Crystal & Space group & System & Theory & Remark & Result \\
\hline
orthorhombic SnPbGeSi & I2$_{1}$2$_{1}$2$_{1}$ & - & LAK & doubtful: it includes the strain energy of another functional's geometry & energy of mixing from Sn2GeSi and Pb2GeSi in the I212121 structure -2.829 meV/atom \\
tetragonal BaMg$_{2}$AgGa & I4mm & at the lattice parameters of BaMg$_{2}$InGa & PBEsol & - & density of states within about 0.2 eV of the Fermi level 0.890 states/eV per atom; Drude plasma energy (mean over directions) 4.021 eV; Drude plasma energy (in the basal plane) 3.876 eV; Drude plasma energy (along c) 4.297 eV; resistivity times mean free path, ρλ (mean over directions) 13.85 10⁻¹⁶ Ω m²; resistivity times mean free path, ρλ (in the basal plane) 12.66 10⁻¹⁶ Ω m² \\
rhombohedral KLaS$_{2}$ & R-3m & [1-100] axis strained uniaxially by +3% & PET-OMat-S (machine-learned potential) & - & energy relative to the unstrained cell 5.228 meV/atom; uniaxial stress, positive in tension 1.926 GPa \\
tetragonal ordered Ba$_{1.5}$Sr$_{0.5}$CuO$_{2}$Se & I4mm & - & PBEsol & - & volume 18.9 Å³ per atom \\
double perovskite NaLa$_{2}$TaO$_{6}$ & - & [100] axis strained uniaxially by +1% & PET-MAD-S 1.6 (machine-learned potential) & - & volume 13.8 Å³ per atom \\
tetragonal Cs$_{4}$TlI$_{4}$Cl & I4 & - & PET-OMat-S (machine-learned potential) & - & bulk modulus 9 GPa \\
rhombohedral WTiS$_{2}$Se$_{2}$ & R3m & - & r2SCAN+rVV10 & - & density 6.296 g/cm³; mean distance to the nearest neighbour 2.458 Å; lattice constant a 3.315 Å; lattice constant c 37.72 Å; mean distance from the Ti site to its 6 nearest neighbours 2.476 Å \\
tetragonal AgCu$_{5}$ & P4/mmm & [110] axis strained uniaxially by -1.5% & LDA & - & density of states within about 0.2 eV of the Fermi level 0.282 states/eV per atom \\
GaAlAs2 & P3m1 & +0.5% biaxial strain in the (0001) plane & PBEsol & without LO-TO splitting & highest zone-center phonon 352 cm⁻¹ \\
orthorhombic ZnSnO$_{3}$ & Amm2 & - & PBE0+SOC & - & elastic Debye temperature 315.1 K \\
B2 W$_{0.5}$Mo$_{0.5}$ & - & - & RPA@r2SCAN & - & formation energy -0.01 eV per atom \\
trigonal CaAu$_{2}$Se$_{2}$ & P-3m1 & - & OFR2 & - & volume 23.6 Å³ per atom \\